a free-standing slab model of the anatase (I41/amd) TiO2 (101) surface containing 6 cation layers (2×1 cell with bare faces: 1 Ce substituted for Ti, 39 Å² cell, dopant layer = outermost cation layer) was studied in r2SCAN+rVV10 (remark: not checked against measurements), where its solution energy (taking up fluorite CeO2 and giving off rutile TiO2) equals 1.085 eV per Ce and its vacuum-level step change ΔΔE_vac (doped minus undoped, dopant side minus opposite side) equals -1.47 eV. Within LDA on r2SCAN+rVV10 geometries, a freestanding HfO2 membrane with (100) faces and 6 cation layers, derived from the polar oIII polymorph (Pca2_1) (polar axis c, 1×2 cell, bare, 1 Ce for Hf per 51 Å² cell, dopants in the outermost cation layer) (remark: not checked against measurements; includes a lasting rearrangement of the host) is found to have an E_sol(Ce) per Ce, fluorite CeO2 absorbed, monoclinic HfO2 expelled of -0.487 eV per Ce and a vacuum-level step change ΔΔE_vac (doped minus undoped, dopant side minus opposite side) of -0.40 eV. Within PBEsol on r2SCAN+rVV10 geometries, a freestanding Hf0.5Zr0.5O2 membrane with (001) faces and 6 cation layers, derived from the polar oIII polymorph (Pca2_1) (polar axis c, Hf and Zr in alternate planes, 1×2 cell, with 2 × (OH⁻ added on the positive face and H⁺ added on the negative face), doped with 1 Ce for Hf per 53 Å² cell, dopants in the outermost cation layer at the polarization's positive face) (remark: not checked against measurements) is found to have an E_sol(Ce) per Ce, fluorite CeO2 absorbed, monoclinic HfO2 expelled of -0.221 eV per Ce.